1. La8GeTe4S3 (space group R-3m), neutral Va_Te center (site 1 of 2), 32-atom supercell: DFT-PBEsol electronic DOS in a window of about ±0.4 eV centered on the Fermi energy 0.549 states/eV per atom
2. InGa3N3As (space group Cm): DFT-r2SCAN volume 15.0 Å³/atom